Crystal; Symmetry; System; Theory; Remark; Result
Si2CGe; P3m1, #156; N incorporated on the C sublattice (N_{C}) (site 2 of 2), on 1 of 8 sublattice sites; r2SCAN; -; "unit-cell parameter a 3.495 Å; lattice parameter c 11.61 Å; average distance from the dopant site to its 4 nearest neighbors 2.093 Å; volumetric strain based on volume per atom 0.562 %"
MgZnAl4O8; F-43m, #216; -; PBE; -; static dielectric constant ε0 8.9
monoclinic tantalum ditelluride(010); C2/m, #12; thickness t = 3.6 Å; PBEsol; -; specific surface energy 0.62 J/m^2
Sc2Y2AlN5; R3m, #160; neutral Sc vacancy (V_{Sc}) (site 1 of 2), 30-atom simulation cell; PBE; doubtful: the moment doesn't fit the electron count, so bands are partly filled on this k-mesh; "net spin magnetic moment per cell 1.897 μB; highest spin magnetic moment among all atomic sites 0.237 μB"
Be4CuCd; F-43m, #216; neutral Be vacancy (V_{Be}), 24-atom simulation cell; PBE; -; "mean radial displacement of the defect's first coordination shell (positive outward) 0.012 Å; maximum displacement of a host atom from its unrelaxed position 0.104 Å"
ordered GaAs0.5P0.5(010); Cm, #8; thickness t = 5.9 Å; HSE06@PBE; -; VBM depth below vacuum 5.87 eV
ZrTe2; P-3m1; neutral Zr vacancy, 27-atom cell, Zr-rich; PET-MAD-S 1.6 (machine-learned potential); doubtful: it includes the strain energy of another functional's geometry; E_form 4.46 eV
Na2AgIn3S6; C2/m, #12; -; PBEsol; doubtful; electron effective mass m* 0.40 m₀
Ag9InSnSb; P4mm, #99; -; PBE; -; density of states within about 0.4 eV of the Fermi energy 0.324 states/eV per atom
ordered Sn0.5Si0.5O2; Pmn21, #31; -; PBEsol; -; static dielectric constant ε0 12.9
NbSTe; R3m, #160; freestanding sheet, thickness of 2 layers; PBE+D3(BJ); doubtful; work function Φ 4.91 eV
Ga6Te2SeS3; -; freestanding sheet; rSCAN; doubtful: it includes the strain energy of another functional's geometry; E_f -0.63 eV per atom
PZT 50/50(010); Amm2, #38; thickness t = 4.0 Å; BLYP; doubtful: it includes the strain energy of another functional's geometry; specific surface energy 0.91 J/m^2
CdHg4ZnSe6; Cm; (010) surface, 12.8 Å film; PBEsol; -; CBM depth below vacuum 4.91 eV
Ga4Al2AsP5; P1, #1; -; GFN1-xTB (tight binding); -; average volume per atom 22.2 Å³ per atom
TaSiC2; -; thin film exposing the (11-20) face, roughly 10 angstroms thick, using the ordered phase's crystallographic axes; revPBE; -; work function Φ 3.90 eV
orthorhombic TiNiSi; Pnma; (001) surface, 14.1 Å film; LDA; -; work function Φ 3.77 eV
Hg2Al3InSe8; C2, #5; -; PBE+D3; doubtful: it includes the strain energy of another functional's geometry; E_f -0.65 eV per atom
CuClBr; Cm, #8; freestanding sheet, 1 layer thick; PBE+D3(BJ); -; "avg. NN distance rNN 2.329 Å; vertical distance between the top and bottom atoms 2.902 Å; unit-cell parameter a 3.351 Å; cell length b 7.104 Å"
SnSi2C3; P3m1, #156; -; PBEsol; -; "calculated largest gap near EF 0.639 eV; calculated energy of the lowest unoccupied state relative to the highest occupied state 0.639 eV"
B4 magnesium selenide; -; -; LDA; -; average volume per atom 25.9 Å³ per atom
Ag7In3; P3m1, #156; -; PBE+D3(BJ); -; density of states within about 0.4 eV of the Fermi energy 0.324 states/eV per atom
TaW2; -; (10-10) film, about 8 Å thick ({211} on the underlying cubic axes), with Re for the outermost W; r2SCAN; -; work function Φ 4.72 eV
In3P2As; Imm2; (010) surface, 18.9 Å film; revTPSS; doubtful: it includes the strain energy of another functional's geometry; specific surface energy 0.58 J/m^2